{"formula": "Mo₅Ta₃", "sg": "No. 229", "case": "neutral hydrogen interstitial defect (Hᵢ), 32-atom cell, Ta-rich", "xc": "r²SCAN", "formation enthalpy [eV]": 0.09}
{"formula": "Bi₂AgO₃F (010)", "sg": "No. 11", "case": "7.1 Å film", "xc": "HSEsol+SOC", "EA [eV]": 2.74}
{"formula": "Sc₅As₄Se (110)", "sg": "No. 87", "case": "6.0 Å film", "xc": "BEEF-vdW", "remark": "doubtful: it includes the strain energy of another functional's geometry", "surface energy per unit area [J m⁻²]": 1.15}
{"formula": "AlHgSCl (112̄0)", "sg": "No. 156", "case": "3.6 Å film", "xc": "HISS+SOC", "computed band gap [eV]": 3.43}
{"formula": "ordered TiSi₀.₅Ge₁.₅", "sg": "No. 5", "xc": "r²SCAN", "computed band gap [eV]": 0.00}
{"formula": "Nb₂Mg₂O₇ (010)", "sg": "No. 12", "case": "4.4 Å film", "xc": "r²SCAN+rVV10", "EA [eV]": 2.61}
{"formula": "Ti2MoGe2Si4", "case": "(001) film, about 13 Å thick (on the ordered crystal's own axes), with Pt for the outermost Si", "xc": "r²SCAN", "N(E) within ~0.2 eV of EF [states/eV per atom]": 0.636}
{"formula": "CoZr₂Ge₂ (010)", "sg": "No. 12", "case": "7.9 Å film", "xc": "HSE06", "N(E) within ~0.2 eV of EF [states/eV per atom]": 0.520}
{"formula": "SnGeTe₃", "sg": "No. 162", "xc": "BEEF-vdW", "lowest optical phonon frequency at Γ (imaginary shown as negative) [cm^-1]": 20.65}
{"formula": "MnYC₂ (112̄0)", "sg": "No. 194", "case": "8.4 Å film", "xc": "HISS", "remark": "doubtful: the result may have an error that comes from the set-up or the analysis", "largest atomic spin magnetic moment [μB]": 3.347}
{"formula": "Ga₄Ni₃RhY₂", "sg": "No. 21", "case": "cobalt replacing nickel (Co_{Ni}) (4-fold site), 1 in 9", "xc": "HSE06", "N(E) within ~0.4 eV of EF [states/eV per atom]": 0.435}
{"formula": "Hg3Zn2Te5", "sg": "C2", "xc": "SevenNet-l3i5 (machine-learned potential)", "mean atomic volume [Å^3/atom]": 33.8}